Simulation summary

Compound; Symmetry; Case; Method; Remark; Result
cubic TiN; Fm-3m, no. 225; under hydrostatic tension; DFT (r2SCAN); "run without spin, though a magnetic state lies lower at the highest stress; past the first instability in r2SCAN"; "σ_hyd (tensile, mean linear strain 18%) 50.5 GPa; σ_hyd (tensile, mean linear strain 20%) 49.8 GPa; σ_hyd (tensile, mean linear strain 22%) 48.7 GPa"
cubic Si; Fd-3m, no. 227; under hydrostatic tension; DFT (PBEsol); -; "σ_hyd (tensile, mean linear strain 12%) 14.7 GPa; σ_hyd (tensile, mean linear strain 14%) 14.9 GPa; σ_hyd (tensile, mean linear strain 16%) 14.9 GPa; σ_hyd (tensile, mean linear strain 18%) 14.6 GPa"
cubic Rh; Fm-3m, no. 225; under hydrostatic tension; DFT (PBEsol); past the first instability in r2SCAN; "σ_hyd (tensile, mean linear strain 10%) 40.0 GPa; σ_hyd (tensile, mean linear strain 12%) 41.1 GPa; σ_hyd (tensile, mean linear strain 14%) 41.2 GPa; σ_hyd (tensile, mean linear strain 16%) 40.4 GPa; σ_hyd (tensile, mean linear strain 18%) 39.2 GPa"
hexagonal Si3N4; P63/m, no. 176; β-Si3N4 structure, under hydrostatic tensile stress; RPBE; -; "σ_hyd (tensile, mean linear strain 12%) 37.7 GPa; σ_hyd (tensile, mean linear strain 12.5%) 37.8 GPa; σ_hyd (tensile, mean linear strain 12.8%) 37.6 GPa"
cubic Mo; Im-3m, no. 229; under hydrostatic tension; RPBE; -; "σ_hyd (tensile, mean linear strain 0.8%) 5.64 GPa; σ_hyd (tensile, mean linear strain 2%) 13.0 GPa; σ_hyd (tensile, mean linear strain 4%) 22.7 GPa"